We ran DFT (PBEsol) on the (101) face of Rh2AgZn3 (P4/mmm) (thickness t = 11.5 Å) and found that its surface energy γ is 1.9 J/m².
We ran rMS-RPBEl on the (110) face of ScFeAl2 (P4/mmm) (thickness t = 8.3 Å) (remark: doubtful: it includes the strain energy of another functional's geometry) and found that its surface energy γ is 1.4 J/m².